DFT results

Within transition-state theory on ωB97M-V//r²SCAN+rVV10, H2 adsorbed on a full inhibitor layer of trimethoxy(phenyl)silane (bound by SiPh(OMe)3 + H* → SiC8H11O2* + CH4O; 2.1 per nm²) on amorphous SiO2 surface with an OH density of 4.1 nm⁻² (A = 1.45 nm², P = 10 Pa) (remark: r2SCAN+rVV10 missed its lab check on layers' densities and losses; one patch of a glass that a learned potential made; the slab has a lower form) is found to have a log10 of the equilibrium fractional coverage by the intact molecule, ignoring reactions (250 °C) of -7.1. Bis(ethylcyclopentadienyl)ruthenium adsorbed on a full inhibitor layer of 1,3-dimethylimidazol-2-ylidene (bound by IMe → C5H7N2* + ½ H2; 3.8 per nm²), less one molecule per cell, on bare Ru(0001) (1.57 nm² cell, gas at 10 Pa) was studied in transition-state theory on r²SCAN+rVV10 (remark: not checked against measurements; with estimated vibrations), where its log10 of the equilibrium fractional coverage by the intact molecule, ignoring reactions (250 °C) equals -5.4. Within transition-state theory on rev-vdW-DF2//r²SCAN+rVV10, MoF6 adsorbed on β-Si3N4(0001) with surface group densities of 6.0 nm⁻² (OH) and 6.0 nm⁻² (NH) (A = 1.50 nm², P = 10 Pa) (remark: not checked against measurements; includes a surface proton's move; the slab has a lower form) is found to have a log10 of the equilibrium fractional coverage by the intact molecule, ignoring reactions (250 °C) of -9.9. Within transition-state theory on r²SCAN+rVV10, tetrakis(tert-butoxo)hafnium adsorbed on a full inhibitor layer of acetylacetone (enol) (bound by Hacac → C5H7O2* + ½ H2; 2.7 per nm²), less one molecule per cell, on bare W(110) (1.48 nm² cell, gas at 10 Pa) (remark: not checked against measurements; with estimated vibrations) is found to have a log10 of the equilibrium fractional coverage by the intact molecule, ignoring reactions (250 °C) of -7.5. Bis(ethylcyclopentadienyl)ruthenium adsorbed on a full inhibitor layer of bis(dimethylamino)dimethylsilane (bound by SiMe2(NMe2)2 + H* → SiC4H12N* + C2H7N; 1.8 per nm²), less one molecule per cell, on amorphous Al2O3 with 7.2 OH per nm² (1.11 nm² cell, gas at 10 Pa) was studied in transition-state theory on r²SCAN+rVV10 (remark: not checked against measurements; one patch of a glass that a learned potential made; the slab has a lower form; with estimated vibrations), where its log10 of the equilibrium fractional coverage by the intact molecule, ignoring reactions (250 °C) equals -3.9. Tetrakis(tert-butoxo)hafnium adsorbed on a full inhibitor layer of acetic acid (bound by AcOH → C2H3O2* + ½ H2; 6.7 per nm²), less one molecule per cell, on clean (111) facet of Cu (A = 1.48 nm², P = 10 Pa) was studied in transition-state theory on rev-vdW-DF2//r²SCAN+rVV10 (remark: not checked against measurements; with estimated vibrations), where its log10 of the equilibrium fractional coverage by the intact molecule, ignoring reactions (250 °C) equals -11.8. Tricarbonyl(trimethylenemethane)ruthenium adsorbed on a full inhibitor layer of bis(dimethylamino)dimethylsilane (bound by SiMe2(NMe2)2 + H* → SiC4H12N* + C2H7N; 1.7 per nm²), less one molecule per cell, on amorphous HfO2 with 6.7 OH per nm² (1.19 nm² cell, gas at 10 Pa) was studied in transition-state theory on r²SCAN+rVV10 (remark: not checked against measurements; one patch of a glass that a learned potential made; with estimated vibrations), where its log10 of the equilibrium fractional coverage by the intact molecule, ignoring reactions (250 °C) equals -4.2. Within transition-state theory on rev-vdW-DF2//r²SCAN+rVV10, tricarbonyl(trimethylenemethane)ruthenium adsorbed on a full inhibitor layer of N,N-dimethylaniline (bound by PhNMe2 → C8H10N* + ½ H2; 2.2 per nm²) on bare (100) face of TiN (A = 1.78 nm², P = 10 Pa) (remark: not checked against measurements; its electronic state is in doubt; with estimated vibrations) is found to have a log10 of the equilibrium fractional coverage by the intact molecule, ignoring reactions (250 °C) of -9.8. Within transition-state theory on optB88-vdW//r²SCAN+rVV10, p-toluidine adsorbed on clean (110) facet of Mo (A = 1.12 nm², P = 10 Pa) (remark: not checked against measurements) is found to have a log10 of the equilibrium fractional coverage by the intact molecule, ignoring reactions (250 °C) of 0.0.